Computed values

| compound | space group | case | method | remark | max. atomic spin moment ms [μB] |
|---|---|---|---|---|---|
| TiSnPt2S8 | P3m1 | neutral Sn_i defect, 36-atom cell | PBEsol0 | doubtful | 0.384 |